r2SCAN+rVV10 run on otherwise H-terminated Si(001)-(2×1) with rebonded SB steps, reaction SiH2Cl2(g) → SiHCl2* + H* (dissociative adsorption) at the two atoms of the upper terrace's last dimer (bare Si and bare Si), 4.73 nm² surface cell finished: transition-state interatomic distance of the Si–Si bond made in the reaction = 3.03 Å, d(H–Si) at the TS (bond formed) = 1.72 Å, transition-state interatomic distance of the Si–H bond broken in the reaction = 1.58 Å, lower bound on the TS imaginary frequency = 94 cm-1